Crystal & Space group & Case & Theory & Result \\
\hline
Au4AgIn2Sn & Pmm2 & - & r2SCAN & longest distance from Ag to its first shell of neighbours 3.042 Å \\
CoAu2AgSn4 & P2/m & under uniaxial strain of -1% in the [010] direction & PBEsol & longest distance from Ag to its first shell of neighbours 2.824 Å; mean transverse strain 0.390 % \\
disilver sulfide (Ag2S) & Cmcm & -2.4% (100) biaxial strain & PBEsol & longest distance from Ag to its first shell of neighbours 2.624 Å; strain normal to the (100) plane 1.864 % \\
AgAl & Pm & -1.5% (001) biaxial strain & r2SCAN & longest distance from Ag to its first shell of neighbours 2.952 Å; strain normal to the (001) plane 1.533 % \\
CuAgCr2Ti2S8 & Imm2 & - & r2SCAN & longest distance from Ag to its first shell of neighbours 2.415 Å \\
BaAg2SnSe4 & I222 & under uniaxial strain of -3% in the [001] direction & PBE & longest distance from Ag to its first shell of neighbours 2.566 Å; mean transverse strain 0.918 % \\
Li3Ag2F5 & Immm & -1.6% (001) biaxial strain & PBEsol & longest distance from Ag to its first shell of neighbours 2.642 Å; strain normal to the (001) plane 1.377 % \\
Ag2Nb3S6Te & Amm2 & -3% biaxial strain in the (001) plane & r2SCAN & longest distance from Ag to its first shell of neighbours 2.470 Å; strain normal to the (001) plane 1.978 % \\